TiHf<sub>2</sub>O<sub>6</sub> (space group #136) by DFT-r2SCAN => K<sub>0</sub> 229 GPa
LiHoGe (space group P-62m) by DFT-r2SCAN => shear modulus G 53 GPa, tensile modulus 126 GPa